First-principles data

compound, space group, functional, largest local magnetic moment (spin contribution) [μ_B], enthalpy of mixing ΔH_mix from the C2/m end members Ti₃VO₈ and Hf₃VO₈ [meV per atom]
triclinic HfO₈Ti₂V, "P1̄, #2", PBEsol, 0.725, 14.28